Simulation summary

Measurements on CdO (Fm-3m) find a mean surface energy of 0.5 J/m² (rough surface enthalpy from heat of dissolution of powder, heat of solution calorimetry). According to BLYP, rock-salt cadmium monoxide (110) (film 8.3 angstroms in thickness) (remark: doubtful: it includes the strain energy of another functional's geometry) has an E$_{surf}$ of 0.91 J m⁻².